## hydroxylated α-Al2O3(0001) (15.3 bridging OH/nm²), C atom (in C5CrO5; bonded to O and Cr; one of 5 alike) of the adsorbed product of the step Cr(CO)6 → Cr(CO)5* + CO, at a coverage of 0.73/nm²
PBEsol ΔSCF on r²SCAN+rVV10 geometries results
remark: not checked against measurements; the product may have lower forms; less sure, as electrons probably drifted into a level that the hole pulls down
core-level C 1s binding-energy shift (relative to C bonded to O and Cr in gaseous Cr(CO)6): -2.17 eV

## Si(100)-2×1 surface saturated with H–Si–Si–OH dimers, all oriented the same way within a row, C atom (in a molecule with no bond to the surface; bonded to 3 H and N; one of 3 alike) of intact adsorbed NMe3, at a coverage of 0.85/nm²
r²SCAN ΔSCF on r²SCAN+rVV10 geometries results
remark: not checked against measurements; the surface is metastable, as it has a lower form
core-level C 1s binding-energy shift (relative to C bonded to 3 H and N in gaseous NMe3): -0.59 eV
initial-state part of the C 1s shift (relative to C bonded to 3 H and N in gaseous NMe3): 0.58 eV
final-state (screening) part of the C 1s shift (relative to C bonded to 3 H and N in gaseous NMe3): -1.17 eV

## monoclinic HfO2 (space group P21/c), C on O's site next to W on Hf's site, charge 0, on the O site with 3 Hf at 2.04 to 2.14 Å, atom: C with 1 W at 1.77 Å and 2 Hf at 2.20 to 2.26 Å, part of the defect
PBEsol ΔSCF on r²SCAN geometries results
remark: such values missed their lab check
core-level C 1s binding-energy shift (relative to interstitial C at charge +4): -9.79 eV

## hydroxylated β-Ga2O3(010), with 5.8 terminal OH and 5.8 bridging OH per nm², C atom (in C8H24N4Ta; bonded to 3 H and N; one of 8 alike) of the adsorbed product of the step O-H* + Ta(NMe2)5 → O-Ta(NMe2)4* + HNMe2, coverage 0.73 per nm²
r²SCAN ΔSCF on r²SCAN+rVV10 geometries results
remark: not checked against measurements; the product may have lower forms
core-level C 1s binding-energy shift (relative to C bonded to 3 H and N in gaseous Ta(NMe2)5): -0.48 eV
initial-state part of the C 1s shift (relative to C bonded to 3 H and N in gaseous Ta(NMe2)5): 0.22 eV
final-state (screening) part of the C 1s shift (relative to C bonded to 3 H and N in gaseous Ta(NMe2)5): -0.70 eV

## clean Mo(110), C atom (bonded to 3 H and C) of intact adsorbed Pt(MeCp)Me3, at a coverage of 0.89/nm²
PBEsol ΔSCF on r²SCAN+rVV10 geometries results
remark: not checked against measurements; partly dissociated, with a bond stretched by over 18%
core-level C 1s binding-energy shift (relative to C bonded to 3 H and C in gaseous Pt(MeCp)Me3, after adding the adsorbate-free surface's work function): -1.11 eV

## hydroxylated m-ZrO2(-111) slab with 4.5 bridge-bonded OH per nm² of surface, C atom (bonded to H, O and C, and to O of the surface) of intact adsorbed benzaldehyde, at a coverage of 0.75/nm²
PBEsol ΔSCF on r²SCAN+rVV10 geometries results
remark: not checked against measurements; a bond of the surface opens
core-level C 1s binding-energy shift (relative to C bonded to H, O and C in gaseous benzaldehyde): -0.48 eV

## O(2×2)/Ru(0001) surface with hcp-site O at 1/4 ML coverage, C atom (bonded to 3 H and C; 2.6 Å above the adsorbate-free surface's top heavy atom; one of 2 alike) of intact adsorbed SiH2(NEt2)2, at a coverage of 0.57/nm²
PBEsol ΔSCF on r²SCAN+rVV10 geometries results
remark: not checked against measurements; partly dissociated, with a bond stretched by over 18%; at best metastable, as a reacted form is lower; a bond of the surface opens
core-level C 1s binding-energy shift (relative to C bonded to 3 H and C in gaseous SiH2(NEt2)2, after adding the adsorbate-free surface's work function): -0.51 eV

## amorphous SiO2 with 2.1 OSiMe3 and 2.1 OH per nm², C atom (in C3H6O2; bonded to 2 H and 2 C) of reacted EtCOOH (turned into C4H9O2 (with CH3 from the slab, on Si)), coverage 0.69 per nm²
PBEsol ΔSCF on r²SCAN+rVV10 geometries results
remark: not checked against measurements; one small patch, and a learned potential made the glass; the surface is metastable, as it has a lower form; other products may be lower
core-level C 1s binding-energy shift (relative to C bonded to 2 H and 2 C in gaseous EtCOOH): -1.87 eV

## (2×1)-reconstructed Si0.5Ge0.5(100) with each dimer atom capped by a single H, C atom (in C6H18AlN3; bonded to 3 H and N; C-N 1.49 Å; one of 2 alike) of reacted Al(NMe2)3 (inserted into a surface Ge-Si bond), at a coverage of 0.82/nm²
PBEsol ΔSCF on r²SCAN+rVV10 geometries results
remark: not checked against measurements; one random arrangement of the alloy; other products may be lower
core-level C 1s binding-energy shift (relative to C bonded to 3 H and N in gaseous Al(NMe2)3): -0.51 eV

## 4H-SiC, scandium–oxygen complex (Sc_Si–O_i), 4H polytype, charge -3, on the Si site with 4 C at 1.88 to 1.89 Å, atom: C with 3 Si at 1.79 to 1.86 Å and 1 Sc at 2.17 Å, 2.2 Å from the defect
r²SCAN ΔSCF results
remark: such values missed their lab check
core-level C 1s binding-energy shift (relative to the same site in the perfect crystal): -2.58 eV
core-level C 1s binding-energy shift (relative to the mean over C's sites in the perfect crystal): -2.60 eV
initial-state part of the C 1s shift (relative to the same site in the perfect crystal): -2.50 eV
final-state (screening) part of the C 1s shift (relative to the same site in the perfect crystal): -0.08 eV

## wurtzite ZnO(10-10) bearing 11.9 F per nm² after fluorination, C atom (bonded to H, N and C; one of 2 alike) of intact adsorbed pyridine, at a coverage of 0.75/nm²
PBEsol ΔSCF on r²SCAN+rVV10 geometries results
remark: not checked against measurements; the surface is metastable, as it has a lower form; a bond of the surface opens
core-level C 1s binding-energy shift (relative to C bonded to H, N and C in gaseous pyridine): 0.97 eV

## clean Ir(111), C atom (in C5H7CuO2; bonded to O and 2 C; one of 2 alike) of the adsorbed product of the step Cu(acac)2 → Cu(acac)* + acac*, at a coverage of 0.98/nm²
RPBE ΔSCF on r²SCAN+rVV10 geometries results
remark: not checked against measurements; the product may have lower forms; a charge-transfer final state, so the main line may lie higher
core-level C 1s binding-energy shift (relative to C bonded to 4 H in gaseous CH4, after adding the adsorbate-free surface's work function): 0.40 eV